Formula	Space group	Method	Remark	Energy of mixing from Hf3Co2Li3 and Ti3Co2Li3 in the P-62m structure [meV/atom]
Co4HfLi6Ti5	No. 38	OFR2	doubtful: it includes the strain energy of another functional's geometry	7.416